First-principles data

Compound  Method  Distance to the nearest Au atom (at its lowest site) [Å]  Height above the clean surface's outermost atom (at its lowest site) [Å]  Bader charge (at its lowest site) [e]  Magnitude of its Hirshfeld spin moment (at its lowest site) [μB]  Energy in the hcp hollow less that in the fcc hollow [eV]
adsorbed Mo monomer on Au(111) stretched biaxially by 1.5%  r²SCAN+rVV10  2.71  1.99  0.70  4.12  0.038